Simulation summary

## CaO8V2Zr(100) surface [I-4m2, tetragonal], 3.5 Å thick layer
SG4 results
ionization potential: 6.95 eV

## N2PZr4 [Cmcm, orthorhombic], point defect B(i)^×, 28-atom simulation cell
HISS results
density of states within about 0.4 eV of the Fermi level: 0.321 states/eV per atom

## GaAlNAs [P2221], Se substituting for As, 1 in 8
HSE06 results
substitution energy: -0.80 eV

## La2AgZn3Ga4 [P-4m2], neutral Zn vacancy (4-fold site), 30-atom cell, from the pure elements
SOGGA results
remark: doubtful: it includes the strain energy of another functional's geometry
formation energy: 1.89 eV

## RuRh2Pd [P4/mmm], (110) surface, 5.7 Å film
PBEsol results
work function: 5.05 eV

## Y8Si3Te4Se [R-3m], neutral Y vacancy (next to 3 Si and 3 Te), 32-atom cell
r2SCAN results
density of states within about 0.4 eV of the Fermi level: 0.281 states/eV per atom

## As2Te3 [P-1, triclinic], point defect P(Te) (6-fold site), substituted fraction x = 1/21
HSE06+D3(BJ) results
substitution energy: 0.72 eV

## AlOSr3 [Pm-3m, cubic]
MACE-MPA-0 (machine-learned potential) results
volume: 27.7 Å³/atom

## C2SSeTi4 [P-6m2, hexagonal], point defect Cl(S), substituted fraction x = 1/4
r²SCAN+SOC results
substitution energy: 1.00 eV

## PtRhSi2Y [I-4m2, tetragonal], point defect Si(Rh)^×, 25-atom simulation cell, with respect to the elemental phases
optPBE-vdW results
remark: doubtful: it includes the strain energy of another functional's geometry
formation energy: 2.24 eV

## Se4Te2Zr3, point defect V(Se)^× (site 1 of 2) in a sheet, 27-atom simulation cell, with respect to the elemental phases
HSE06 results
remark: doubtful: it includes the strain energy of another functional's geometry
formation energy: 3.14 eV

## As3Ga3InSb [Pm, monoclinic], point defect Sb(As)^× (next to 3 Ga and 1 In), 32-atom simulation cell, with respect to the elemental phases
rev-vdW-DF2 results
remark: doubtful: it includes the strain energy of another functional's geometry
formation energy: 0.45 eV

## Cr4CuS8Zn [I-4m2, tetragonal], point defect Cu(Cr)^×, 28-atom simulation cell
HSE06 results
remark: doubtful: a reported test of magnetic order or of stability may not show what is said of it
net spin moment of the cell: 17.05 μB

## AgZn2Zr [Fm-3m, cubic]
r2SCAN results
density of states within about 0.4 eV of the Fermi level: 0.400 states/eV per atom

## AgF4Pd [C2/m, monoclinic]
PBEsol results
remark: without LO-TO splitting
highest zone-center phonon: 514 cm-1

## kotulskite (PdTe) [P6_3/mmc, hexagonal], (10-10) facet, 14.4 Å thick layer
PET-MAD-S 1.6 (machine-learned potential) results
surface energy: 0.42 J/m2

## AlCoTi [Cmcm, orthorhombic]
LDA results
density of states within about 0.4 eV of the Fermi level: 0.829 states/eV per atom

## Pd4RhSc5 [P4/mmm, tetragonal]
r2SCAN results
volume: 17.6 Å³/atom

## Ti2Pt3Zn2 [R-3m]
r2SCAN results
lattice constant a: 4.419 Å
lattice constant c: 20.00 Å

## HfNiP(010) surface [Pnma, orthorhombic], 5.5 Å thick layer
PBEsol results
surface energy: 2.35 J/m2

## Al3PtSi2Y3(10-10) surface [P-62m, hexagonal], 17.8 Å thick layer
PBEsol results
surface energy: 1.33 J/m2

## CsC2N2I3 [Pmmn], P substituting for N, 1 in 8
PBEsol results
remark: doubtful: the cell isn't fully relaxed
substitution energy: 1.68 eV

## F6HHgLi2 [C2/m, monoclinic], point defect V(F)^× (next to 1 Hg and 2 Li), 30-atom simulation cell, with respect to the elemental phases
r²SCAN+SOC results
remark: doubtful: it includes the strain energy of another functional's geometry
formation energy: 1.18 eV

## Ta3W2Mo [P3m1], (11-20) surface, 6.8 Å film
r²SCAN+SOC results
remark: doubtful: it includes the strain energy of another functional's geometry
surface energy: 3.02 J/m2

## Cu2HgSnTe4 [I-42m, tetragonal], point defect Li(Cu), doped with 25% lithium
HSE06 results
theoretical widest gap near the Fermi level: 0.610 eV
theoretical gap between filled and empty levels: 0.610 eV

## Al5LiS4Se4 [P-42m, tetragonal]
PBEsol0 results
theoretical band gap: 4.06 eV

## WPd12 [Im-3], (001) surface, 3.7 Å film
BLYP results
theoretical band gap: 0.00 eV

## Cu4Ni2Pt [R3m, rhombohedral], point defect Co(Cu) (next to 6 Cu, 3 Ni and 3 Pt), doped with 25% cobalt
rev-vdW-DF2 results
density of states within about 0.4 eV of the Fermi level: 0.885 states/eV per atom
spin polarisation near the Fermi level: -32.04 %
net spin moment of the cell: 2.175 μB
largest spin moment on one atom: 1.712 μB

## AgAlCu2Ni12 [P-1, triclinic]
SevenNet-l3i5 (machine-learned potential) results
transverse speed of sound in a polycrystal: 2.663 km/s
elastic Debye temperature: 395.7 K

## C15 Co2Ti, point defect Mg(Co), substituted fraction x = 1/16
LDA results
density of states within about 0.4 eV of the Fermi level: 1.417 states/eV per atom

## L21 AlCo2Mn, point defect Cu(Co), doped with 25% copper
PBEsol results
density of states within about 0.4 eV of the Fermi level: 0.607 states/eV per atom
spin polarisation near the Fermi level: 26.47 %
net spin moment of the cell: 8.425 μB
largest spin moment on one atom: 2.847 μB

## La2Rh2In [P4/mbm], (100) surface, 7.6 Å film
r2SCAN results
surface energy: 0.96 J/m2